DFT results

Q: What does r2SCAN give for the (001) surface of Pr2CoAl4Si2 (I4/mmm) (no spin)?
A: The vacuum work function is 2.38 eV.

Q: What does r2SCAN give for orthorhombic Sr3WN4 (Pmn2_1, #31)?
A: The shear modulus μ is 17 GPa and the modulus of elasticity is 49 GPa.

Task: estimate the r2SCAN result for triclinic BaGa2SiS6 (P1, #1).
Answer: V/N 23.2 Å³/atom

Q: What does HSE06 give for monoclinic CuAlTeSe (Cc, #9)?
A: The computed minimum vertical gap between the valence and conduction bands is 2.18 eV and the computed band gap with SOC is 2.07 eV.